At the PET-OMAD-S (machine-learned potential) level, orthorhombic Te2TiZr2 [#63] (remark: doubtful: it includes the strain energy of another functional's geometry) shows a Zr3Te2–Ti3Te2 mixing energy (I4/mmm endmembers as reference) of 36.09 meV per atom.